DFT results

compound & space group & case & method & electronic DOS in a window of about ±0.4 eV centered on the Fermi energy [states/eV per atom] \\
\hline
ScSe & P63/mmc & neutral O interstitial, 36-atom cell & GGA-PBEsol & 0.606 \\